{"compound": "CoCrPaO6", "space_group": "P-1", "method": "r²SCAN+U shifted to the HSE06 gap", "refractive index at 589 nm (at 15° from c)": 2.43, "refractive index at 589 nm (at 56° from a)": 2.64, "refractive index at 589 nm (at 33° from b)": 2.66}
{"compound": "Al5MnZr", "space_group": "P4/mmm", "method": "DFT (r2SCAN)", "mean spins with what they induce (Mn) [μB]": 2.04}
{"compound": "Au2NbNi3", "space_group": "Cmmm", "method": "DFT (r2SCAN)", "resistivity times mean free path along worst axis [×10⁻¹⁶ Ω m²]": 35.6}
{"compound": "CrO4RhZn", "space_group": "Imma", "method": "r²SCAN+U", "electrons per atom (filled shells, O 2p)": 5.1, "band centre from the valence band top (filled shells, O 2p) [eV]": -4.71}